Computed values

Formula & Space group & Theory & Remark & E$_{form}$ [eV per atom] & measured \\
\hline
tetragonal InB$_{3}$As$_{4}$ & P$\bar{4}$m2, no. 115 & PBEsol & - & 0.1 & - \\
trigonal ScLaPt$_{2}$Al$_{2}$ & P$\bar{3}$m1, no. 164 & PBEsol & - & -1.0 & - \\
V5Pd & Cmmm & HSE06 & doubtful: it includes the strain energy of another functional's geometry & -0.1 & - \\
Hf2ZrTiN4 & Pmmm & TPSS & doubtful: it includes the strain energy of another functional's geometry & -1.8 & - \\
tetragonal AuLa$_3$N$_3$ & No. 123 & PBEsol & - & -1.2 & - \\
monoclinic BaSrH$_{3}$I & C2/m, no. 12 & optB88-vdW & doubtful: it includes the strain energy of another functional's geometry & -1.1 & - \\
hexagonal BaCuSn & P$\bar{6}$m2, no. 187 & AM05 & doubtful: it includes the strain energy of another functional's geometry & -0.3 & - \\
tetragonal ScKTe$_{2}$ & P$\bar{4}$2$_{1}$m, no. 113 & HSE06 & - & -1.2 & - \\
monoclinic Ca$_{4}$YScTe$_{6}$ & C2/m, no. 12 & LDA & doubtful: it includes the strain energy of another functional's geometry & -1.5 & - \\
trigonal ZnI$_{2}$ & P$\bar{3}$m1, no. 164 & PET-MAD-S 1.6+D3(BJ) (machine-learned potential) & - & -0.8 & formation enthalpy = -208 kJ/mol (CdI2 type) \\
monoclinic Sn$_{5}$Pb$_{3}$Si$_{2}$ & Cm, no. 8 & PET-MAD-S 1.6 (machine-learned potential) & - & 0.2 & - \\
Sr2TlIO6 & R3 & r²SCAN+D3(BJ) & - & -1.8 & - \\
Sc2Ag2C & R-3m & r²SCAN+D3(BJ)+SOC & doubtful: it includes the strain energy of another functional's geometry & -0.4 & - \\
hexagonal CsSnCO$_{3}$F & P$\bar{6}$m2, no. 187 & SevenNet-0 (machine-learned potential) & - & -1.8 & - \\
monoclinic RbFeTe$_{2}$ & C2/c, no. 15 & MACE-MPA-0 (machine-learned potential) & - & -0.4 & - \\
cubic Ca$_{2}$TiPbO$_{6}$ & Fm$\bar{3}$m, no. 225 & LDA & doubtful: it includes the strain energy of another functional's geometry & -2.6 & - \\
triclinic ordered AlClI$_{1.5}$Br$_{0.5}$ & P1, no. 1 & MACE-MPA-0+D3(BJ) (machine-learned potential) & - & -1.3 & - \\
orthorhombic Pt$_{3}$HgO$_{6}$ & Cmmm, no. 65 & r²SCAN+rVV10 & doubtful: it includes the strain energy of another functional's geometry & -0.7 & - \\
cubic WMnRuAl & F$\bar{4}$3m, no. 216 & r2SCAN & - & -0.3 & - \\
triclinic ordered Mg$_{0.5}$Cd$_{0.5}$Se$_{0.5}$Te$_{0.25}$S$_{0.25}$ & P1, no. 1 & SevenNet-0+D3(BJ) (machine-learned potential) & - & -0.9 & - \\
trigonal Ti$_{3}$VAl$_{2}$N$_{2}$ & P3m1, no. 156 & PBEsol & - & -1.2 & - \\
orthorhombic Ag$_{2}$PbS$_{3}$ & Cmc2$_{1}$, no. 36 & MS1 & - & 0.0 & - \\
tetragonal Mg$_{3}$Zr$_{2}$Ru & P4/mmm, no. 123 & optB88-vdW & doubtful: it includes the strain energy of another functional's geometry & -0.2 & - \\
monoclinic ordered Sn$_{0.25}$Si$_{0.75}$ & C2/m, no. 12 & GAM & - & 0.2 & - \\
trigonal KInSe$_{2}$ & P$\bar{3}$m1, no. 164 & r²SCAN+D3(BJ) & - & -1.1 & - \\
orthorhombic LaZn$_{2}$InGe & Imm2, no. 44 & PBEsol & - & -0.4 & - \\
rhombohedral Pd$_{3}$IrGeSi$_{3}$ & R3, no. 146 & PBEsol & - & -0.5 & - \\
rhombohedral CaCu$_{4}$P$_{2}$ & R$\bar{3}$m, no. 166 & optB88-vdW & doubtful: it includes the strain energy of another functional's geometry & -0.4 & - \\
Mn6AlGa2Si3 & Immm & PBEsol & - & -0.2 & - \\
trigonal Ga$_{2}$Al$_{4}$N$_{5}$P & P3m1, no. 156 & BEEF-vdW & - & -0.8 & - \\
cubic GeF$_{3}$ & Fm$\bar{3}$m, no. 225 & HSE06 & doubtful: it includes the strain energy of another functional's geometry & -2.4 & - \\
monoclinic CsLiZrBr$_{4}$Cl$_{2}$ & C2, no. 5 & SG4 & doubtful: it includes the strain energy of another functional's geometry & -1.7 & - \\